Formula, Symmetry, System, Functional, Remark, Result
amorphous gallium-zinc oxide (1:1 Ga:Zn), -, "O atom (bonded to 1 Ga and 2 Zn; to 2 Ga and 1 Zn without the defect; 2.36 Å from the defect) at an O vacancy (charge +2; the missing O was bonded to 2 Ga and 1 Zn; nearest metals Ga at 1.6 Å, Ga at 2.0 Å, Zn at 2.0 Å, Zn at 3.0 Å and Zn at 3.4 Å)", DFT (r2SCAN), "not checked against measurements; a learned potential made the glass; includes a lasting rearrangement of the glass; without the cell's charged background, about 0.2 eV higher per unit of positive charge; with the core hole its sign may differ", "O 1s binding energy shift without final-state effects, relative to the O average in the defect-free film -0.40 eV; initial-state contribution to the O 1s binding energy shift, referenced to the same atom with no defect present -0.04 eV"
"Cl/NH-terminated β-Si3N4(0001) (6.0 Cl/nm², 6.0 NH/nm²)", -, "etch step (*N)2(*NH)SiCl + Cl2(g) → (*N)(*NH)SiCl2 + *NCl (Cl2 breaking the Si-N back bond (to *N)), 1.50 nm² surface cell", HSE06-D3(BJ)//r2SCAN+rVV10, not checked against measurements, "adsorption energy E_ads prior to reaction, with negative values for exothermic adsorption -0.20 eV; ΔE from the separated reactants to the product 2.80 eV"
HfZrO4, Pc, "Mg on Hf's site next to Ta on Hf's site, polar orthorhombic phase, Hf and Zr in alternate (001) planes, charge -2, spin 1/2, about C1 symmetry, nucleus: Ta with 7 O at 2.01 to 2.31 Å, part of the defect and with the most spin", r2SCAN on HSE06 geometries, "transition-metal guests' couplings missed their lab check; the orbital term is left out, and may be large; the isotropic part lacks core polarization; in a test radical the isotropic part was over 25% off the all-electron value", A_dip(¹⁸¹Ta) (A∥ = A_iso + 2A_dip) -60.8 MHz
the aqueous oxidation of the Si-Si bond of Si(SiH3)F2-SiH3 (a cluster model of silicon) by HO2⁻, -, "2 further explicit waters, etchant at 1 mol/L, an alternative to the lowest path found, multistep oxidation", ωB97M-V/SMD//B3LYP-D4, "this method missed its lab check; rough, as a constrained structure stands in for a saddle", maximum Gibbs energy rise from the reactants or any minimum to a later transition state at 25 °C 34.6 kJ/mol
α-quartz SiO2, P3221, "Ga on Si's site next to Ga on Si's site, charge -1, spin 1/2, about C1 symmetry, nucleus: Si with 4 O at 1.59 to 1.62 Å, 3.99 Å from the atom with the most spin", r2SCAN on HSE06 geometries, the isotropic part lacks core polarization, Fermi-contact hyperfine coupling a for silicon-29 1.55 MHz; b(²⁹Si) (A∥ = a + 2b) -0.27 MHz
O monovacancy next to 2 Al substituted for 2 Hf near the interface of amorphous InGaZnO4 capped with amorphous HfO2, -, 5.7 Å into the a-HfO2 from interface 1, hybrid DFT (HSE06), one site in one model; the defect moves or rebonds away from this site, net spin magnetic moment in charge state 0 0.00 μ_B
wurtzite aluminium nitride, P63mc, "defect pair of calcium incorporated on the aluminum sublattice and calcium incorporated on the aluminum sublattice, charge 0, spin 1, about C1 symmetry, nucleus: N with 2 Al at 1.84 to 1.85 Å and 2 Ca at 2.21 to 2.27 Å, with the most spin", DD-PBE0 on HSE06 geometries, -, ¹⁴N Fermi contact hyperfine constant 9.18 MHz; nitrogen-14 anisotropic hyperfine parameter (A∥ − a)/2 18.0 MHz; ¹⁴N NQCC 5.81 MHz; net spin within the atom's Voronoi cell 0.776 electrons
wurtzite GaN, P63mc, "Li on Ga's site next to Sc on Ga's site, net spin 1 μB at charge -1 and 0 μB at charge -2", HISS + one-dimensional multiphonon theory with HSE06 coupling, "from an extrapolated curve; other routes probably dominate; near or past the s-wave limit, so it only shows fast capture; such values missed their lab check badly, and real capture can be far faster", hole capture cross section by direct multiphonon emission at 300 K for the defect in charge state -2 1.6e-14 cm²
a-InGaZnO (In:Ga:Zn = 1:4:1), -, "O atom (bonded to 1 In, 1 Ga and 2 Zn; 3.37 Å from the defect) at an O vacancy (charge +2; the missing O was bonded to 2 Ga and 1 Zn; nearest metals Ga at 1.9 Å, Zn at 2.1 Å, Ga at 2.6 Å, Ga at 3.4 Å and Ga at 3.4 Å)", DFT (r2SCAN), "not checked against measurements; a learned potential made the glass; includes a lasting rearrangement of the glass; without the cell's charged background, about 0.2 eV higher per unit of positive charge; with the core hole its sign may differ", "O 1s binding energy shift without final-state effects, relative to the O average in the defect-free film -0.16 eV; initial-state contribution to the O 1s binding energy shift, referenced to the same atom with no defect present 0.21 eV"
"P on Si's site with added H near the SiO2/Si(001) interface, model 3", -, "7.7 Å deep in Si, measured from interface 1", TASK, one site in one model; the passivant doesn't stay bonded at the defect; its depth differs with its charge; the same calculation in HSE06 missed its lab check, "ε(+2/0) − E_VBM, Si 0.05 eV"
amorphous indium-zinc oxide (1:3 In:Zn), -, "Zn atom (bonded to 3 O; to 4 O without the defect; 2.53 Å from the defect) at an O vacancy (charge 0; the missing O was bonded to 3 In and 1 Zn; nearest metals In at 1.8 Å, In at 2.0 Å, Zn at 2.5 Å, In at 2.7 Å and In at 3.5 Å)", DFT (r2SCAN), such values missed their lab check; a learned potential made the glass; it may ionize in a larger cell, electric quadrupole interaction constant C_Q(⁶⁷Zn) 33.1 MHz; quadrupolar asymmetry parameter ηQ 0.84
zircon-type ZrSiO4, -, "defect pair of a hydrogen interstitial defect and yttrium incorporated on the zirconium sublattice, charge -1, spin 1/2, about C1 symmetry, nucleus: O with 1 Si at 1.61 Å and 2 Zr at 2.18 to 2.20 Å, 2.2 Å from the atom with the most spin", DD-PBE0 on HSE06 geometries, this charge is never the stable one, isotropic part of the ¹⁷O hyperfine tensor 5.70 MHz; electron–nuclear dipolar coupling constant T for ¹⁷O (A∥ = A_iso + 2T) -2.25 MHz; net spin within the atom's Voronoi cell 0.047 electrons
amorphous indium-gallium oxide (1:5 In:Ga), -, "O atom (of a hydroxyl; neighbours Ga at 1.89 Å (which has 4 O), Ga at 2.03 Å (6 O); H at 0.974 Å; 0.97 Å from the defect) at interstitial H (charge +1; as a hydroxyl; nearest metals Ga at 2.3 Å, Ga at 2.5 Å, Ga at 2.5 Å, Ga at 2.7 Å and Ga at 3.2 Å)", HSE06 on r2SCAN geometries, "such values missed their lab check; a learned potential made the glass; the sign means little, as η is near 1", ¹⁷O quadrupole coupling constant (C_Q) 7.05 MHz; quadrupolar asymmetry parameter ηQ 0.78
polar orthorhombic (Pca21) HfO2 with Ag on 6.25% of the cation sites and compensating vacancies on 4.69% of the O sites, -, "stress-free, one quasi-random Hf30Ag2O61 cell, single domain, axis 1 the long one and 3 along the polarization as counted from fluorite", r2SCAN+rVV10, not checked against measurements, e33 piezoelectric coefficient -0.83 C/m2; e31 piezoelectric coefficient 0.08 C/m2; e32 piezoelectric coefficient -1.40 C/m2; e15 piezoelectric coefficient 0.32 C/m2; e24 piezoelectric coefficient 0.81 C/m2
"free-standing ZrO2 slab (parent phase: tetragonal P42/nmc, orientation: (101), cation layers: 6)", -, "(hkl) relative to a 3.6 Å × 3.6 Å × 5.2 Å cell, 1 × 2 in-plane supercell, adsorbate-free, 2 Al on Zr sites with 1 V_O per 91 Å² cell, dopants in the slab's central layers", r2SCAN+rVV10, not checked against measurements; the k-mesh can miss a band edge, IP (surface with the higher vacuum level) 7.33 eV; ionization energy of the surface with the lower vacuum level 7.07 eV; electron affinity of the surface with the higher vacuum level 3.11 eV; EEA on the low-vacuum-level side of the slab 2.84 eV; computed VBM–CBM gap (counting any surface states) 4.2 eV
Ta5N6, P63/mcm, "Co on Ta's site, the lowest of the inequivalent sites", DFT (r2SCAN), not checked against measurements; the ideal crystal is unstable in this method, "Co impurity formation energy, referenced to bulk Co and bulk Ta 0.90 eV"